Computed values

formula  space group  method  calculated band gap [eV]
TiPt5Si  P4/mmm  GGA-PBEsol  0.00
Sr8InSn7O24  P-1  r2SCANh  0.00